Calculated properties

At the r²SCAN level, Ag4Al3 (space group Immm) (-1% biaxial strain in the (001) plane) shows an a-axis lattice constant of 2.945 Å, a b lattice parameter of 3.881 Å, a unit-cell edge length c of 19.80 Å, a density of 7.517 g/cm³, a mean nearest-neighbor separation of 2.765 Å and a shortest Ag–neighbor distance in the first coordination shell of 2.735 Å.

At the HSE level, Ag2CdSiSeTe3 (space group Cm) (-3.6% biaxial strain in the (100) plane) shows an a-axis lattice constant of 8.790 Å, a b lattice parameter of 8.501 Å, a unit-cell edge length c of 7.333 Å, a density of 5.866 g/cm³, a mean nearest-neighbor separation of 2.513 Å and a shortest Si–neighbor distance in the first coordination shell of 2.277 Å.

At the r²SCAN level, Nb2WTiSi4 (space group Pmm2) shows an a-axis lattice constant of 3.260 Å, a b lattice parameter of 7.806 Å, a unit-cell edge length c of 4.828 Å, a density of 7.163 g/cm³ and a mean nearest-neighbor separation of 2.607 Å.

At the r²SCAN level, Ti2CuAl3 (space group R-3m) (+0.75% biaxial strain in the (11-20) plane) shows an a-axis lattice constant of 5.176 Å, a unit-cell edge length c of 11.94 Å, a density of 4.346 g/cm³, a mean nearest-neighbor separation of 2.622 Å, a shortest Al–neighbor distance in the first coordination shell of 2.483 Å and a longest Al–X distance (X = first-shell neighbor) of 2.588 Å.